DFT results

CuInHfS4 (space group Imma, orthorhombic) by r2SCAN meta-GGA → electron m* (∥ b) 0.28 m_0, electron effective mass along the a axis 0.37 m_0, c-axis electron effective mass 0.63 m_0